| formula | space group | system | theory | remark | result |
|---|---|---|---|---|---|
| monoclinic TeO2 | C2/c | Te-site Fe, 1 in 8 | r2SCAN+rVV10 | - | net spin magnetisation per cell 4 μ_B; highest spin moment of any atom 3.164 μ_B |
| tetragonal CeRuAsO | P4/nmm | (101) surface plane, 7.2 Å film | GGA-PBEsol | doubtful | mean density of states in a window of roughly ±0.2 eV centred on E_F 1.744 states/eV per atom |
| tetragonal Sr5CaZn4 | P4/mmm | - | r²SCAN | - | lattice constant a 3.917 angstrom; unit-cell parameter c 21.53 angstrom; calculated density 3.717 g/cm³; average distance from each atom to its closest neighbor 3.407 angstrom; smallest interatomic separation 3.322 angstrom |
| NbMoCoAl9 | P312 | neutral Al vacancy (site 3 of 4), 36-atom cell, from the pure elements | GGA-PBEsol | - | E_f 1.7 eV |
| trigonal Ta2MoSe4Te2 | P3m1 | neutral Ta on the Mo site, 36-atom cell, from the pure elements | MACE-MPA-0 (machine-learned potential) | doubtful: it includes the strain energy of another functional's geometry | E_f 0.4 eV |
| tetragonal BaGa | I4/mmm | (100) surface plane, 11.0 Å film | v2-sregTM | - | WF 3.1 eV |
| tetragonal AlTiTaO6 | P42nm | neutral Al vacancy, 36-atom cell | mBJ | - | net spin magnetisation per cell 3 μ_B; highest spin moment of any atom 0.695 μ_B |
| Cd2Zn3S2Se3 | R3m | - | PET-OMAD-S (machine-learned potential) | - | C44 20.29 GPa; ν_H 0.331; longitudinal wave velocity of the polycrystalline aggregate 4.219 km s⁻¹; polycrystalline transverse sound velocity 2.122 km s⁻¹; Debye temperature from elastic constants 248.2 K |